Computed values

## Ti(CH3CH(CH2)O)(CH3CH(CH3)O) adsorbed on Si/Ti-terminated C54-TiSi2(131) (axes a < b < c)
rev-vdW-DF2 results
nearest surface Si distance from adsorbate Ti: 2.54 Å
shortest bond from adsorbate Ti to surface Ti: 2.89 Å
nearest surface Si distance from adsorbate C: 1.96 Å
nearest surface Ti distance from adsorbate O: 2.02 Å
maximum C-C bond length within the adsorbate: 1.53 Å
largest Ti-O bond length inside the adsorbate: 2.00 Å

## reaction Rh(EtCp)* + H* → Rh* + EtCpH* on Rh(111), EtCpH: 1-ethylcyclopentadiene
harmonic transition-state theory on rev-vdW-DF2 results
remark: this method missed its lab check on barriers; the saddle is only one stage's, and another may be higher; DFT didn't follow the whole path
log10 of the forward rate constant in s⁻¹ at 200 °C, per site at unit coverages: -0.8
log10 of the forward rate constant in s⁻¹ at 300 °C, per site at unit coverages: 1.6
log10 of the forward rate constant in s⁻¹ at 400 °C, per site at unit coverages: 3.3
log10 of the reverse rate constant in s⁻¹ at 300 °C, per site at unit coverages: 10.0

## isolated Ca⁰–Se⁰ atom pair, lowest electronic state found, spin-unrestricted
scalar-relativistic r2SCAN results
S² expectation value at an internuclear distance of 0.6 Å: 2.01
S² expectation value at an internuclear distance of 0.7 Å: 2.01
S² expectation value at an internuclear distance of 0.8 Å: 2.01
S² expectation value at an internuclear distance of 0.9 Å: 2.00
S² expectation value at an internuclear distance of 1 Å: 2.00
S² expectation value at an internuclear distance of 1.1 Å: 2.00

## amorphous In-Ga-Zn-O (In:Ga:Zn = 1:2:1), In atom (neighbours O at 2.04, 2.13, 2.25 and 2.40 Å; H at 1.78 Å; nearest metal Ga at 3.05 Å; 1.78 Å from the defect) at interstitial H (charge -1; as H on metal; nearest metals In at 1.8 Å, In at 2.6 Å, In at 3.2 Å, In at 3.4 Å and Ga at 3.4 Å)
HSE06 ΔSCF on r2SCAN geometries results
remark: not checked against measurements; a learned potential made the glass; usually not the lowest form at this charge; without the cell's charged background, about 0.2 eV higher per unit of positive charge
In 3d chemical shift in binding energy, referenced to the average of all In sites in the defect-free film: 0.19 eV